First-principles data

gaseous NiCl2(NH3), name: amminedichloronickel by G0W0@ωB97X-D3(BJ)//ωB97X-D3(BJ) (remark: not checked against measurements) => ionization energy of occupied level 7, counted from the highest, degenerate levels grouped 11.3 eV, ionization energy of occupied level 8, counted from the highest, degenerate levels grouped 11.4 eV, ionization energy of occupied level 9, counted from the highest, degenerate levels grouped 11.6 eV, ionization energy of occupied level 10, counted from the highest, degenerate levels grouped 11.7 eV, ionization energy of occupied level 11, counted from the highest, degenerate levels grouped 11.9 eV, ionization energy of occupied level 12, counted from the highest, degenerate levels grouped 11.9 eV
gaseous Ni(OH)2, name: dihydroxonickel by G0W0@ωB97X-D3(BJ)//ωB97X-D3(BJ) (remark: not checked against measurements) => ionization energy of occupied level 7, counted from the highest, degenerate levels grouped 12.0 eV, ionization energy of occupied level 8, counted from the highest, degenerate levels grouped 12.2 eV, ionization energy of occupied level 9, counted from the highest, degenerate levels grouped 12.8 eV, ionization energy of occupied level 10, counted from the highest, degenerate levels grouped 12.9 eV, ionization energy of occupied level 11, counted from the highest, degenerate levels grouped 14.9 eV, ionization energy of occupied level 12, counted from the highest, degenerate levels grouped 16.3 eV
gaseous SiEt4, name: tetraethylsilane by G0W0@ωB97X-D3(BJ)//ωB97X-D3(BJ) => ionization energy of occupied level 7, counted from the highest, degenerate levels grouped 14.4 eV, ionization energy of occupied level 8, counted from the highest, degenerate levels grouped 15.5 eV, ionization energy of occupied level 9, counted from the highest, degenerate levels grouped 15.9 eV, ionization energy of occupied level 10, counted from the highest, degenerate levels grouped 19.8 eV
gaseous IrH(CO), name: carbonylhydridoiridium by G0W0@ωB97X-D3(BJ)//ωB97X-D3(BJ) (remark: not checked against measurements) => ionization energy of occupied level 7, counted from the highest, degenerate levels grouped 16.2 eV, ionization energy of occupied level 8, counted from the highest, degenerate levels grouped 19.0 eV, ionization energy of occupied level 9, counted from the highest, degenerate levels grouped 34.1 eV